Computed values

| formula | symmetry | case | theory | remark | result |
|---|---|---|---|---|---|
| monoclinic Sr6TeS4Se | C2/m | at 1.5 GPa | HSE06 | - | calculated smallest direct gap 3.279 eV; hole mass (harmonic mean over directions) 0.501 m_e |
| monoclinic C6H14Cl4CoP2 | P21/c | - | rVV10 | - | net magnetic moment 0.11 μB/atom |
| rhombohedral silver iridium bromide (Ag2IrBr6) | R-3 | on the lattice of Ag2IrCl6 | r2SCAN+D3(BJ) | - | density of states within about 0.2 eV of the Fermi level 0.752 states/eV per atom; shear modulus (Hill average) 15.95 GPa; Young's modulus (Hill average) 44.27 GPa; elastic constant C11 91.86 GPa; elastic constant C12 60.62 GPa; elastic constant C13 52.20 GPa |
| M'-LuTaO4 | P2/c | -2% biaxial strain in the (100) plane | HSE06+BSE | doubtful | binding energy of the lowest direct exciton 0.962 eV; energy of the lowest bright exciton 5.081 eV; refractive index at 589 nm with excitons 2.220 |
| rhombohedral PtNi2Te3Se3 | R3 | on the lattice of PtPd2Te3Se3 | LDA | - | density of states within about 0.2 eV of the Fermi level 0.448 states/eV per atom |
| TiIr2Al5 | I4/mmm | - | r2SCAN | - | density of states within about 0.2 eV of the Fermi level 0.390 states/eV per atom; shear modulus (Hill average) 98.85 GPa; Young's modulus (Hill average) 243.5 GPa; elastic constant C11 280.2 GPa; elastic constant C12 104.7 GPa; elastic constant C13 94.33 GPa |
| RbBrCl2 | R-3m | - | rSCAN | - | calculated band gap 2.74 eV |
| Sc8AsPBi6 | Immm | +1% biaxial strain in the (100) plane, other dimensions held | PBEsol | - | density of states within about 0.4 eV of the Fermi level 0.299 states/eV per atom; energy relative to the unstrained cell 2.373 meV/atom; mean in-plane stress, positive in tension 1.586 GPa |